[HSE06] Hf5In2, slab cut parallel to the (100) plane, approx. thickness: 13 Å, orientation: {211} (parent cubic basis), substitution: Nb for outermost Hf: electronic density of states near the Fermi level (within about 0.2 eV) = 0.587 states/eV per atom
[r2SCAN] monoclinic ordered Sc3As2Se0.5S0.5 in No. 5: heat of formation = -1.78 eV atom⁻¹
[PET-OMAD-S (machine-learned potential)] TiAl3-type Pd3In in I4/mmm, Re substituting for Pd (site 2 of 2), 1 in 24: substitution energy E_sub = 2.35 eV
[r2SCAN] VRhAs, slab cut parallel to the (100) plane, approx. thickness 12 Å, P instead of the outermost As: net magnetic moment μ = 0.57 Bohr magnetons per atom
[HSE06] tetragonal Mg5IrPd4 (110) in No. 123, 9.0-Å-thick slab: calculated E_gap = 0.00 eV
[HSE06] monoclinic Pt2Pd2Ni5 (100) in No. 12, 10.4-Å-thick slab: calculated E_gap = 0.00 eV
[r2SCAN+SOC] monoclinic Cd4Hg3S5Se2 in No. 8, Cl incorporated on the Se sublattice (next to 3 Cd and 1 Hg), 1 of 6 replaced (remark: doubtful: it includes the strain energy of another functional's geometry): substitution energy E_sub = -0.15 eV
[r2SCAN] Sc3Au2Cu in P4/mmm, (110) surface, 9.4 Å film: E_vac − EF = 3.65 eV